{"compound": "In4AlAs3Sb2", "space_group": "R3m", "system": "+1.5% biaxial strain in the (0001) plane, other dimensions held", "method": "MACE-MPA-0 (machine-learned potential)", "wavenumber of the lowest-lying optical phonon at the Brillouin zone centre (negative if imaginary) [cm⁻¹]": 27.17}
{"compound": "C1 Pb2", "space_group": "I-4m2, tetragonal", "method": "OFR2", "electronic density of states near the Fermi level (within about 0.2 eV) [states/eV per atom]": 0.506}
{"compound": "Y1 Zn2", "space_group": "P-62m, hexagonal", "method": "r2SCAN", "electrical resistivity at 300 K [μΩ-cm]": 69.1}
{"compound": "barium antimonate", "space_group": "P4/mmm, tetragonal", "system": "ε_biax = -1% in the (001) plane", "method": "PBEsol", "remark": "without LO-TO splitting", "highest-frequency Γ mode without LO–TO splitting [cm⁻¹]": 872}